formula & space group & system & theory & remark & result \\
\hline
Zr$_{2}$Al$_{3}$ & Fdd2 & (001)-plane biaxial strain: -2% & EAM (force field) & - & strain energy per atom 4.104 meV atom⁻¹; mean in-plane normal stress in the tension-positive convention -1.668 GPa \\
SnBi$_{2}$HfO$_{6}$ & R3 & - & HSE06 & - & calculated min. direct gap 2.989 eV \\
ordered ZrS$_{1.25}$Se$_{0.5}$Te$_{0.25}$ & P3m1 & - & HSEsol & doubtful: the average over energy may be far from the value at the Fermi level itself, and can even change the other way & DOS near E$_{F}$ (about ±0.4 eV) 0.277 states/eV per atom \\
Rh2O3(II)-type In$_{2}$O$_{3}$ & - & sheared by +3.6% between the [001] and [010] axes & PBEsol & - & strain energy per atom 2.943 meV atom⁻¹; shear stress τ 2.119 GPa \\
CoPtAs & P4/nmm & - & r2SCAN & - & DOS near E$_{F}$ (about ±0.2 eV) 0.277 states/eV per atom \\
MgPbHg$_{2}$Te$_{4}$ & I-42m & - & optB88-vdW & - & mean atomic volume 38.9 Å^3/atom \\
Sr2BiTaO6 & Fm-3m & - & r2SCAN & - & conduction-band effective mass 0.63 m_0 \\
C$_{7}$H$_{6}$N$_{4}$Te & P-1 & - & r2SCAN+D4 & - & mean atomic volume 11.4 Å^3/atom \\
CsHTe & P2$_{1}$/m & under 2 GPa pressure & BEEF-vdW & - & mean atomic volume 32.9 Å^3/atom \\
C$_{16}$H$_{6}$S$_{6}$ & C2/c & under 2 GPa pressure & r2SCAN+D3(BJ) & - & calculated band gap E$_{g}$ 1.35 eV \\
COS & R3m & - & HSE06+D3 & - & B$_{0}$ 5 GPa \\
MgY$_{2}$SnO$_{6}$ & P-6m2 & - & r2SCAN & - & formation energy per atom -3.04 eV/atom \\
Mn2Au3 & I4/mmm & - & PBEsol & without LO-TO splitting & ω$_{max}$(Γ) 206 cm-1 \\
MgAlInS2Te2 & C2 & - & LDA & doubtful & hole effective mass m$_{h}$* harmonically averaged over directions 0.598 m_0 \\
Cu$_{4}$NiSi$_{2}$S$_{7}$ & C2 & under 3 GPa pressure & r2SCAN & - & total magnetic moment per atom 0.14 μB per atom \\
Fe$_{2}$Se$_{3}$O$_{12}$ & P2$_{1}$/c & - & r2SCAN+rVV10 & not the ground state & mean atomic volume 13.2 Å^3/atom \\
WRhPtPd & P4mm & - & r2SCAN & - & mass density 16.37 g/cm³; mean nearest-neighbour distance 2.704 Å; unit cell dimension a 2.762 Å; unit cell dimension c 7.818 Å; average W-site bond length (12 nearest neighbors) 2.720 Å \\
CaRhPdGe$_{2}$ & I-4m2 & - & LDA & - & DOS near E$_{F}$ (about ±0.2 eV) 0.574 states/eV per atom \\
URb₂Br₆ & Fm3̄m & - & PBEsol+U & - & total magnetic moment per atom 0.22 μB per atom \\
Ni2AgIn2 & P3m1 & - & PBEsol & - & mean atomic volume 16.6 Å^3/atom \\
RhPd$_{3}$ & C2/m & - & HSE12s & doubtful: it includes the strain energy of another functional's geometry & E − E(Pmmn) 129.1 meV atom⁻¹ \\
In5GaP5As & P3m1 & - & r2SCANh & - & mean atomic volume 25.0 Å^3/atom \\
Pb$_{2}$CaNSb & P4/mmm & - & r2SCAN & - & mass density 7.901 g/cm³; mean nearest-neighbour distance 2.673 Å; unit cell dimension a 5.098 Å; unit cell dimension c 4.773 Å; average Sb-site bond length (12 nearest neighbors) 3.530 Å \\
GaCoF6 & R-3 & -1.5% uniaxial strain along [0001] & r2SCAN+SOC & - & highest spin magnetic moment among all atomic sites 3.246 μ_B; magnitude of the largest atomic orbital magnetic moment 0.196 μ_B \\
ordered AgBr$_{0.5}$I$_{0.5}$ & P4/mmm & - & HSE06 & - & calculated band gap E$_{g}$ 1.72 eV \\
Cs$_{4}$BiSbO$_{5}$ & Cm & - & HSE06+BSE & - & electron–hole binding energy of the lowest direct excitonic state 1.266 eV; energy of the first bright exciton 2.584 eV \\
TaTiCo$_{2}$ & P2$_{1}$/m & - & r2SCAN & - & DOS near E$_{F}$ (about ±0.2 eV) 0.714 states/eV per atom \\
CuCrTe2 & R-3m & at 8 GPa & WC & - & total magnetic moment per atom 0.54 μB per atom \\
Cd$_{2}$LaAuTe$_{4}$ & P2/m & - & PET-OMat-S (machine-learned potential) & - & formation energy per atom -0.56 eV/atom \\
Li$_{3}$Mg & Fm-3m & - & HSE06 & - & DOS near E$_{F}$ (about ±0.2 eV) 0.451 states/eV per atom; mean carrier speed at the Fermi energy 8.651 10⁵ m/s \\
LuPt$_{5}$As & P4/mmm & - & LDA & - & DOS near E$_{F}$ (about ±0.2 eV) 0.262 states/eV per atom \\
ordered Sr$_{0.5}$Ca$_{0.5}$SO$_{4}$ & R-3 & -0.8% [0001] uniaxial strain & HSE12 & - & calculated band gap E$_{g}$ 8.64 eV \\